Calculated properties

CuAuSn (I4/mmm, tetragonal), -3% (110) biaxial strain | DFT (PBE) | mean atomic volume 18.4 Å³/atom
MgCd3S2Se2 (Amm2, orthorhombic), +2.4% biaxial (010) strain at constant perpendicular cell length | HSE06 hybrid DFT | calculated energy gap 2.04 eV
Co2Ni3Si10 (C2/m, monoclinic), +2% biaxial (001) strain at constant perpendicular cell length | DFT (PBE) (remark: doubtful) | ΔE vs. the undeformed cell 10.53 meV per atom
Hf3Zr2N5 (Immm), +2% biaxial strain in the (100) plane | DFT (PBE) | mean atomic volume 12.2 Å³/atom
InGa2AlS6 (R3) | SevenNet-l3i5 (machine-learned potential) | lowest zone-center optical phonon frequency (negative if imaginary) 57.58 1/cm
SnSSe, sheet | revPBE+D3(BJ) | calculated energy gap 1.03 eV
In3GaP4 (Pmm2, orthorhombic), +1.5% (001) biaxial strain | DFT (PBEsol) | mean atomic volume 24.3 Å³/atom
WTaO4 (P-421m) | DFT (PBEsol) | mean atomic volume 11.4 Å³/atom